At the r2SCAN meta-GGA level, AgHg₂GaTe₄ (I-42m) shows a highest Γ-point phonon frequency of the simulation cell of 191.8 cm-1.
At the SOGGA11 level, half-Heusler HfRhAs shows a highest Γ-point phonon frequency of the simulation cell of 210.3 cm-1.
According to r2SCAN+D3(BJ), Si3GeS4Se4 (P1) has a highest Γ-point phonon frequency of the simulation cell of 582.4 cm-1 and an excess enthalpy over a mechanical mixture of P21/c SiSSe and P21/c GeSSe of 0.515 meV atom⁻¹.
According to PET-OMat-S+D3(BJ) (machine-learned potential), AlAsSiSe (P3m1) has a highest Γ-point phonon frequency of the simulation cell of 490.8 cm-1.
At the r2SCAN+rVV10 level, MoWOF₈ (Cm) (remark: doubtful: the cells may be in different spin or electronic states, so their differences needn't come from the stated change) shows a highest Γ-point phonon frequency of the simulation cell of 845.7 cm-1 and an excess enthalpy over a mechanical mixture of C2/m W₂OF₈ and C2/m Mo₂OF₈ of -48.34 meV atom⁻¹.
According to DFT-LDA, GeO (P4/nmm) has a highest Γ-point phonon frequency of the simulation cell of 537.2 cm-1.
At the DFT-LDA level, Sn₂Sb₂Te₃Se₂ (Cm) (remark: doubtful: differences from other cells or methods may come from unequal k-meshes, smearings or other settings) shows a highest Γ-point phonon frequency of the simulation cell of 156.8 cm-1.
At the PET-OMat-S (machine-learned potential) level, Sr2Rh3Mg (R-3m) shows a highest Γ-point phonon frequency of the simulation cell of 282.3 cm-1.
At the DFT (PBEsol) level, HfTiSi₂O₈ (I-4m2) shows a highest Γ-point phonon frequency of the simulation cell of 1055 cm-1 and an excess enthalpy over a mechanical mixture of I41/amd HfSiO₄ and I41/amd TiSiO₄ of 15.77 meV atom⁻¹.
According to HSE06 hybrid DFT, HgCd₂Se₃ (Cc) has a highest Γ-point phonon frequency of the simulation cell of 186.3 cm-1.
According to r2SCAN meta-GGA, La₃InCu₄O₈ (R-3m) has a highest Γ-point phonon frequency of the simulation cell of 655.5 cm-1 and an excess enthalpy over a mechanical mixture of R-3m LaCuO₂ and R-3m InCuO₂ of 49.95 meV atom⁻¹.
At the DFT (PBEsol) level, ordered Mo₀.₂₅W₀.₇₅O₃ (Pm) shows a highest Γ-point phonon frequency of the simulation cell of 1031 cm-1.